DFT results

[HSE06@PBE] BaSrZrSnO6 (space group F-43m): computed band gap = 6.12 eV